Calculated properties

crystal; case; method; remark; RA_↑ [fΩ m²]; spin-down RA product [fΩ m²]
Co at the Σ7 (321)[-111] symmetric tilt grain boundary in fcc Ir; substituting for Ir, 1.21 solute atoms per nm²; r2SCAN + Landauer transport; "this method missed its lab check on pure metals' clean boundaries; what a magnetic solute adds depends strongly on the functional; may not be converged"; 1.62; 1.59